Simulation summary

r2SCAN+rVV10 gives a freestanding (-101)-oriented monoclinic HfO2 (P21/c) thin film with a thickness of 8 cation layers (double-sided H2O adsorption, 4 per side per 35 Å² cell) (remark: not checked against measurements) a cation layer 1–2 spacing change vs. bulk (layer 1 at surface, avg. of both sides) of -3.7 %, a cation layer 2–3 spacing change vs. bulk (layer 1 at surface, avg. of both sides) of 1.3 %, a cation layer 3–4 spacing change vs. bulk (layer 1 at surface, avg. of both sides) of 0.2 % and a cation layer 4–5 spacing change vs. bulk (layer 1 at surface, avg. of both sides) of -0.2 %.
r2SCAN+rVV10 gives a vacuum-separated Hf0.5Zr0.5O2 (110) slab containing 8 cation planes and constructed from the non-centrosymmetric orthorhombic structure (space group Pca2_1) (polar axis along c, alternating Hf and Zr planes, 1 HCl adsorbed per 37 Å² surface cell on each side) (remark: not checked against measurements) a cation layer 1–2 spacing change vs. bulk (layer 1 at surface, avg. of both sides) of -7.8 %, a cation layer 2–3 spacing change vs. bulk (layer 1 at surface, avg. of both sides) of 3.3 %, a cation layer 3–4 spacing change vs. bulk (layer 1 at surface, avg. of both sides) of -1.9 % and a cation layer 4–5 spacing change vs. bulk (layer 1 at surface, avg. of both sides) of 1.1 %.
r2SCAN+rVV10 gives a free-standing (010) film of 6 cation layers cut from polar orthorhombic (Pca21) ZrO2 (polar axis c, with 1 HCl taken up on each face per 27 Å² cell) (remark: not checked against measurements) a cation layer 1–2 spacing change vs. bulk (layer 1 at surface, avg. of both sides) of -1.0 %, a cation layer 2–3 spacing change vs. bulk (layer 1 at surface, avg. of both sides) of 0.3 % and a cation layer 3–4 spacing change vs. bulk (layer 1 at surface, avg. of both sides) of -0.5 %.
r2SCAN+rVV10 gives a wurtzite ZnO (11-20) slab model (space group P63mc, 10 cation layers, no substrate) (double-sided HF adsorption, 3 per side per 29 Å² cell) (remark: not checked against measurements) a cation layer 1–2 spacing change vs. bulk (layer 1 at surface, avg. of both sides) of 11.8 %, a cation layer 2–3 spacing change vs. bulk (layer 1 at surface, avg. of both sides) of -3.5 %, a cation layer 3–4 spacing change vs. bulk (layer 1 at surface, avg. of both sides) of 2.0 %, a cation layer 4–5 spacing change vs. bulk (layer 1 at surface, avg. of both sides) of -1.2 % and a cation layer 5–6 spacing change vs. bulk (layer 1 at surface, avg. of both sides) of 1.0 %.
r2SCAN+rVV10 predicts that the 3-cation-layer CeO2(111) slab (fluorite, Fm-3m) in vacuum (uncovered surfaces) (remark: this method missed its lab check) has a cation layer 1–2 spacing change vs. bulk (layer 1 at surface, avg. of both sides) of -0.7 %.
r2SCAN+rVV10 gives brookite TiO2(001) (Pbca, free-standing slab, 6 cation layers) (planes indexed in a 9.2 × 5.4 × 5.1 Å lattice, strained by -2% along both in-plane axes, bare surfaces) (remark: this method missed its lab check) a cation layer 1–2 spacing change vs. bulk (layer 1 at surface, avg. of both sides) of -2.9 %, a cation layer 2–3 spacing change vs. bulk (layer 1 at surface, avg. of both sides) of 1.7 % and a cation layer 3–4 spacing change vs. bulk (layer 1 at surface, avg. of both sides) of -0.4 %.
r2SCAN+rVV10 predicts that free-standing α-Ga2O3 in the corundum structure (R-3c, (0001) slab, thickness = 6 cation layers) (hkl in the 5.0 × 5.0 × 13.4 Å cell setting, 2 H2O/22 Å² adsorbed on each face) (remark: not checked against measurements) has a cation layer 1–2 spacing change vs. bulk (layer 1 at surface, avg. of both sides) of -8.8 %, a cation layer 2–3 spacing change vs. bulk (layer 1 at surface, avg. of both sides) of 2.4 % and a cation layer 3–4 spacing change vs. bulk (layer 1 at surface, avg. of both sides) of -0.2 %.
r2SCAN+rVV10 predicts that a wurtzite GaN (0001) slab model (space group P63mc, 4 cation layers, no substrate) (2×2 cell, with 1 × (N³⁻ added on the positive face and N³⁻ taken off on the negative face) per 35 Å² cell) (remark: not checked against measurements) has a relative change in interlayer spacing from the bulk value for cation layers 1 and 2 (layer 1 at the positive face of the polarisation) of 0.5 %, a relative change in interlayer spacing from the bulk value for cation layers 2 and 3 (layer 1 at the positive face of the polarisation) of 0.0 % and a relative change in interlayer spacing from the bulk value for cation layers 3 and 4 (layer 1 at the positive face of the polarisation) of -0.2 %.